First-principles data

rhombohedral Sr<sub>2</sub>CaB<sub>2</sub>O<sub>6</sub> (space group R-3m, No. 166) | r²SCAN | m* of holes parallel to the (001) plane 1.1 m_e | hole eff. mass (c direction) 12 m_e
monoclinic Zn<sub>2</sub>AgSr<sub>8</sub> (space group C2/m, No. 12) | r²SCAN | logarithmic volume derivative of the magnetic moment 0.35 | K 16.8 GPa
tetragonal In<sub>4</sub>Sr<sub>4</sub>Ba<sub>5</sub> (space group I4/m, No. 87) | r²SCAN | average Bader volume per Ba atom 37.8 Å3 | average Bader volume per Sr atom 28.0 Å3 | average Bader volume per In atom 64.8 Å3
Ba2Au4Zn3Sn (space group P-4m2) | r²SCAN | mean atomic volume 24 Å³ per atom